{"formula": "spinel silver molybdate", "xc": "r²SCAN", "static dielectric constant": 10.0, "experiment": "static permittivity 8.08 (ceramic, microwave, sintered at 450 C)"}